First-principles data

3C-SiC [F-43m], interstitial Si, 3C polytype, charge +2, spin 1, about C3v symmetry; DFT-HSE06 (remark: such values missed their lab check; the ground state is unsure; the cell is far too small for this state; not corrected for spin contamination; values under 150 MHz may be the supercell's); zero-field splitting D (spin-spin part only) 7 MHz; size of the zero-field splitting E (spin-spin part only) 0.00 MHz
cubic diamond (C), substitutional Be (BeC), charge q = 0, electron spin 1, symmetry ≈ Cs; PBEsol on HSE06 geometries (remark: such values missed their lab check; not corrected for spin contamination); zero-field splitting D (spin-spin part only) 1540 MHz; size of the zero-field splitting E (spin-spin part only) 416 MHz